Compound & Space group & System & Method & E$_{vac}$ − E$_{F}$ [eV] & expt. \\
\hline
TaNbC$_{2}$ & P$\bar{6}$m2 & (11$\bar{2}$0)-oriented surface, slab thickness = 7.4 Å & PBEsol+SOC & 4.17 & - \\
NbVN$_{2}$ & P3m1 & (11$\bar{2}$0)-oriented surface, slab thickness = 7.8 Å & PBE & 3.88 & - \\
In2CN & R-3m & (11-20) surface, 10.0 Å film & PBE & 4.64 & - \\
gamma-molybdenum monocarbide & P$\bar{6}$m2 & (11$\bar{2}$0)-oriented surface, slab thickness = 8.7 Å & PBEsol & 4.32 & MoC (phase not stated): work function 3.8 eV \\